Simulation summary

PBEsol gives ordered Ba₀.₅Sr₀.₅TiO₃ [R3m, No. 160] ((0001) biaxial strain, ε = -2%) (remark: doubtful) a total (electronic + ionic) dielectric constant of 177. Experiment gives unstrained Ba0.5Sr0.5TiO3 (alloy, Pm-3m) a static permittivity of 1164 (ceramic, 298 K).